According to MACE-MPA-0 (machine-learned potential), SrPbHfTiO6 (space group I-4) (remark: doubtful: the cell and its end members may not have kept one structure) has an energy of mixing from Sr2HfTiO6 and Pb2HfTiO6 in the I4/m structure of -6.778 meV/atom.